Computed values

Q: What does r2SCAN ΔSCF on r2SCAN+rVV10 geometries give for an I atom (bonded to Hf, and to Ni of the surface; one of 2 alike) of intact adsorbed HfI4 on bare NiSi(010), in the setting Pnma, whose b is the shortest axis (coverage 0.89 per nm²) (remark: not checked against measurements; the thin slab distorts; the surface is metastable, as it has a lower form; partly dissociated, with a bond stretched by over 18%; at best metastable, as a reacted form is lower)?
A: The I 3d5/2 binding energy shift relative to I bonded to Hf in gas-phase HfI₄ (work function of the adsorbate-free surface added) is -2.29 eV, the I 3d5/2 BE shift, initial-state part (adsorbate-free surface WF added, reference: I bonded to Hf in gas-phase HfI₄) is -0.06 eV and the I 3d5/2 BE shift due to final-state effects, referenced to I bound to Hf in HfI₄ vapor (WF of the adsorbate-free surface added to the BE) is -2.23 eV.

Q: What does RPBE ΔSCF on r2SCAN+rVV10 geometries give for an I atom (bonded to Ta of the surface; one of 2 alike) of reacted SiI4 (split into I2Si (on Ta) and 2 × I (on Ta)) on clean, distorted cubic TaN(100) surface (adsorbate coverage of 0.65 per nm²) (remark: not checked against measurements; the thin slab distorts; the surface is metastable, as it has a lower form; the slab is probably too thin, so it may be 0.4 eV off; other products may be lower)?
A: The I 3d5/2 binding energy shift relative to I bonded to Si in gas-phase SiI₄ (work function of the adsorbate-free surface added) is -3.89 eV.